- GeSi5 (P-6m2), Ga substituting for Si (site 2 of 5), 1 in 40: r²SCAN (remark: doubtful: the moment doesn't fit the electron count, so bands are partly filled on this k-mesh) total spin magnetic moment of the cell 0.556 μB, largest atomic spin magnetic moment 0.047 μB
- MnPt3O6 (Cmmm), neutral O vacancy (4-fold site), 30-atom cell: r2SCAN+rVV10 (remark: not the ground state) total spin magnetic moment of the cell 13 μB, largest atomic spin magnetic moment 4.252 μB